α-quartz SiO2(0001) with 9.7 geminal silanols per nm², those unreacted O-H bonds that were held in place (8 per cell) around the step O-H* + HfCl4 → O-HfCl3* + HCl, 1.4 nm² cell / finite-field PBEsol (remark: not checked against measurements; each bond is taken as a local mode) / summed infrared intensity of their stretches (before the step, field normal to the surface): 9 km/mol
Si(100)-(2×1):H with one H bonded to each Si of every dimer, those unreacted Si-H bonds that were held in place (7 per cell) around the step Si-H* + Si(nPr)(OMe)3 → Si-Si(nPr)(OMe)2* + MeOH, 1.2 nm² cell / finite-field PBEsol (remark: not checked against measurements; each bond is taken as a local mode) / summed infrared intensity of their stretches (before the step, field normal to the surface): 95 km/mol